(010)-oriented Ca1 N3 Ti2 surface [Immm, orthorhombic], 10.3 Å thick film; MS-B86bl (remark: doubtful: it includes the strain energy of another functional's geometry); surface energy γ: 1.1 J/m^2